Simulation summary

Q: What does rev-vdW-DF2 give for CH2CHC adsorbed on Pt(111)?
A: The shortest C–Pt bond length between adsorbate and surface is 1.97 Å, the max. C-C bond length (adsorbate) is 1.50 Å and the adsorbate C–H bond length is 1.10 Å.